DFT results

Crystal; Space group; Case; Theory; Remark; Result
Sn2Se3Te; Pmn2_1, #31; sheet, number of layers: 1; LDA; doubtful: it includes the strain energy of another functional's geometry; ΔEf -0.2 eV/atom
NaClF2; R-3m; (10-10) surface, 7.5 Å film; GGA-PBEsol; -; computed lowest direct bandgap 1.724 eV